optB88-vdW predicts that the Ga4NiTi5 (101) surface (#123) (thickness t = 11.0 Å) has a density of states within about 0.2 eV of the Fermi level of 0.885 states/eV per atom, a spin polarisation near the Fermi level of 3.79 % and a largest spin moment on one atom of 0.976 μB.

r2SCAN gives B substituting for C (site 1 of 2) in Mo2C (P-31m) (1 in 9) a density of states within about 0.4 eV of the Fermi level of 0.599 states/eV per atom.

r²SCAN+rVV10+SOC predicts that the point defect Cl_Se in Cu2HgS3SeSn (#8) (on 1 of 4 sublattice sites) (remark: doubtful: it includes the strain energy of another functional's geometry) has a substitution energy of 0.13 eV.

r2SCAN predicts that Hf2S4Se2Zr (#5) has a hole mass (harmonic mean over directions) of 0.366 m_e.

PBEsol+DMFT gives the point defect Cl_Br in Br6CsMnSc (#149) (dopant: Cl, 5.56%) a largest lasting moment of a d shell in the paramagnet of 4.875 μB and a largest instantaneous moment of a d shell of 4.887 μB.

r²SCAN+rVV10 gives the point defect Cd_Ni in ilmenite-type nickel titanate (on 1 of 8 sublattice sites) (remark: not the ground state) a calculated widest gap near the Fermi level of 2.362 eV and a calculated gap between filled and empty levels of 2.362 eV.

r²SCAN+SOC predicts that the point defect Zn_Mg in Ge3Ir4MgSr2 (#115) (on 1 of 4 sublattice sites) has a density of states within about 0.4 eV of the Fermi level of 0.376 states/eV per atom.

r2SCAN predicts that the neutral point defect Te_i in AlCsTe3 (#14) (40-atom supercell, elemental reference states) (remark: doubtful: it includes the strain energy of another functional's geometry) has a formation energy of 1.15 eV.

HSE06 gives Sc6O5 (C2/m) a volume of 12.0 Å³/atom.

r²SCAN+D3(BJ) gives PtS4V (#12) a lattice constant a of 12.35 Å, a lattice constant b of 3.414 Å, a lattice constant c of 11.92 Å, a density of 5.692 g/cm³, a mean distance to the nearest neighbour of 2.342 Å and a β of the conventional cell of 119.6 °.

rev-vdW-DF2 gives the neutral point defect Va_Bi in Au4BiPd3 (#139) (32-atom supercell, elemental reference states) (remark: doubtful: it includes the strain energy of another functional's geometry) a formation energy of 1.02 eV.

LDA gives the point defect As_Ir in A15 IrNb3 (on 1 of 8 sublattice sites) a density of states within about 0.4 eV of the Fermi level of 0.786 states/eV per atom.

HSE06 gives Ga substituting for Sn (site 2 of 4) in Sn2GeSi2 (P1) (1 in 12) (remark: doubtful: it includes the strain energy of another functional's geometry) a substitution energy of 0.30 eV.

r2SCAN predicts that Al4MoTi (#74) has a density of states within about 0.4 eV of the Fermi level of 0.437 states/eV per atom, a spin polarisation near the Fermi level of 6.30 % and a largest spin moment on one atom of 0.464 μB.

HSEsol+SOC gives Ba3Zn4Ge2 (C2/m) a density of states within about 0.4 eV of the Fermi level of 0.463 states/eV per atom.

MACE-MPA-0 (machine-learned potential) predicts that the BaPPd (100) surface (#109) (thickness t = 8.7 Å) has a surface energy of 0.75 J/m2.

optB88-vdW gives the Cu2Zn3 (100) surface (#43) (thickness t = 4.3 Å) (remark: doubtful) a density of states within about 0.2 eV of the Fermi level of 0.307 states/eV per atom.

PBEsol gives the (100) surface of CaMg2Cu2 (I4/mmm) (4.2 Å film) (remark: doubtful) a density of states within about 0.2 eV of the Fermi level of 0.392 states/eV per atom.

r2SCAN gives Ge2HfPd2Zr (#8) a density of 9.874 g/cm³, a mean distance to the nearest neighbour of 2.619 Å, a mean distance from Zr to its 14 nearest neighbours of 3.048 Å and a mean distance from Hf to its 14 nearest neighbours of 3.037 Å.

HSE06 gives the neutral point defect Va_O (site 2 of 3) in La6NO5 (#12) (36-atom supercell, elemental reference states) (remark: doubtful: it includes the strain energy of another functional's geometry) a formation energy of 6.36 eV.

PBEsol gives La2Cu6P3 (P-62m) a volume of 15.9 Å³/atom.

PBEsol predicts that the neutral point defect Va_Zn (next to 4 S) in Cd4S4Se3Zn3 (#160) (supercell size: 42 atoms) has a calculated widest gap near the Fermi level of 0.907 eV and a calculated gap between filled and empty levels of 0.000 eV.

r2SCAN gives BiNSTh2 (#119) a volume of 25.4 Å³/atom.

PBEsol gives Ag2AsBaSbSr (#44) a calculated band gap of 0.00 eV.